DFT results

H2S adsorbed on the clean Re(0001) surface, adsorbed as the whole molecule, 0.95 per square nanometre by RPBE (remark: at best metastable, as a reacted form is lower in r2SCAN+rVV10) => shortest S(adsorbate)-Re(surface) bond length 2.44 angstrom